Simulation summary

Calculations on the H_i–Y_Hf pair in monoclinic HfO2 (charge -1, spin 1/2, about C1 symmetry, nucleus: Hf with 7 O at 2.05 to 2.23 Å, 3.34 Å from the atom with the most spin) with HSE (remark: this charge is never the stable one) yield a net unpaired spin inside the atomic Voronoi polyhedron of 0.032 electrons, a s-projected spin magnetization within the atom's PAW sphere of 0.001 electrons and a d-orbital spin population in the atom's PAW sphere of 0.030 electrons.
With DD-PBE0 on HSE06 geometries, we obtain for the Li_i–Li_Ga pair in β-Ga2O3 [C2/m, monoclinic] (charge 0, spin 1/2, on the Ga site with 4 O at a mean 1.84 Å, about C1 symmetry, nucleus: Ga with 4 O at 1.82 to 1.87 Å, 3.26 Å from the atom with the most spin) (remark: a lower, rearranged state exists) a net unpaired spin inside the atomic Voronoi polyhedron of -0.002 electrons.